Computed values

r2SCAN ΔSCF on HSE06 geometries gives a Hf atom (bonded to 5 O at 1.92 to 2.18 Å; 2.2 Å from the defect's centre; 1.2 Å into the monoclinic HfO2 from the interface) at an O vacancy (charge +2; 0.7 Å into the monoclinic HfO2 from the interface) in a stack of layer of (001)-oriented m-HfO2 with an amorphous SiO2 underlayer (remark: atoms' shifts narrowly missed their lab check; one small model of the interface; the frozen core made Hf's shifts 21% too large in test molecules) a Hf 4f CLS vs. the average BE in the defect-free m-HfO2 interior of 1.17 eV. HSE06 ΔSCF gives a Hf atom (bonded to 5 O at 1.94 to 2.16 Å; 2.3 Å from the defect's centre; 1.0 Å into the orthorhombic Hf0.5Zr0.5O2 from the interface) at an O vacancy (charge +2; 0.6 Å into the amorphous SiO2 from the interface) in a stack of orthorhombic Hf0.5Zr0.5O2(100)/amorphous SiO2 stack (remark: atoms' shifts narrowly missed their lab check; one small model of the interface; the alloy is an ordered stand-in; includes a wider rearrangement of the stack; atoms move off their sites; the frozen core made Hf's shifts 21% too large in test molecules) a Hf 4f XPS shift relative to the mean line of pristine orthorhombic Hf0.5Zr0.5O2 of 0.69 eV. r2SCAN ΔSCF gives a vacancy–lutetium defect pair (V_O–Lu_Hf) in baddeleyite-type hafnium(IV) oxide (charge -1, on the O site with 4 Hf at 2.14 to 2.25 Å, atom: Hf with 6 O at 2.05 to 2.23 Å, 2.2 Å from the defect) (remark: such values missed their lab check, which had only other elements; the frozen core may make Hf's shifts 10 to 20% too large) a ΔEB(Hf 4f) relative to the perfect crystal of -0.95 eV, an initial-state term of ΔEB(Hf 4f) (defective minus perfect crystal) of -0.51 eV and a screening contribution to the Hf 4f binding-energy shift with respect to the pristine crystal of -0.44 eV. HSE06 ΔSCF on r2SCAN geometries gives a scandium–hafnium defect pair (Sc_Al–Hf_Al) in wurtzite aluminium nitride (charge +1, atom: Hf with 4 N at 2.01 to 2.04 Å, part of the defect) (remark: such values missed their lab check, which had only other elements; the frozen core may make Hf's shifts 10 to 20% too large) a Hf 4f XPS chemical shift vs. Hf on the Al site (q = +1) of -0.10 eV.